Calculated properties

Compound & Space group & Case & Method & Remark & Phonon thermal conductivity degradation (T = 300 K) [%] & Defect-induced thermal resistivity at room temperature [m K/kW] \\
\hline
zincblende SiC & - & I_{C} center, [defect] = 1×10²⁰ cm⁻³, q = +1, ignoring scattering from mobile carriers & PBEsol (partly with r2SCAN force constants) + T-matrix and Boltzmann transport & the same calculation in r2SCAN missed its lab check on dopants that give free carriers; the defect's scattering is probably a little low; may not be converged in the phonon mesh; from a small supercell, whose images affect the defect strongly & 66 & 4.1 \\
c-In2O3 & - & Co_{In} center, In site with S6 point symmetry, q = +1, N_unpaired = 1, no scattering by free carriers, 1×10²⁰ defects per cm³ & PBEsol (partly with r2SCAN force constants) + T-matrix and Boltzmann transport & the same calculation in r2SCAN missed its lab check on dopants that give free carriers; the defect's scattering is probably a little low; leaves out scattering by the defect's spin or reorientation; the change in the bonds probably reaches beyond the atoms calculated; sensitive to a small gap between the defect's levels & 6.5 & 5.4 \\
monoclinic HfO2 & P21/c & P_{O} center, O site with CN = 3, charge q = +1, P off-site after optimization, akin to a close interstitial–vacancy pair, carrier scattering excluded, defect conc. 1E20/cm³, directional avg. & PBEsol (partly with r2SCAN force constants) + T-matrix and Boltzmann transport & the same calculation in r2SCAN missed its lab check on dopants that give free carriers; the defect's scattering is probably a little low; the host's anharmonic force constants fit less well than usual & 25 & 25 \\